Simulation summary

Within SCAN0, Sb2SnTe4Se (P1) (remark: doubtful: it includes the strain energy of another functional's geometry) is found to have a ΔH_mix relative to Sb2SnSe5 (P1) and Sb2SnTe5 (P1) of -4.655 meV per atom.